Computed values

CrLa3S6 (Pnnm) by r²SCAN => net magnetic moment 0.30 μB/atom
Mn3Se8V (R-3m) by r²SCAN+rVV10 => net magnetic moment 0.84 μB/atom
Bi2SiY5 (Pnma) by r²SCAN+rVV10 => net magnetic moment 0.12 μB/atom
AgCl6Co2Cs (C2/c) by r²SCAN+U+rVV10 => net magnetic moment 0.00 μB/atom
Cr3Rh2N (P4132) by r²SCAN => net magnetic moment 0.00 μB/atom
CoKSe3V (P21/m) by r²SCAN => net magnetic moment 0.00 μB/atom
CuFe2NNi (P4/mmm) by r²SCAN => net magnetic moment 1.17 μB/atom
BaCa3Ni (Pm-3m) by r²SCAN => net magnetic moment 0.08 μB/atom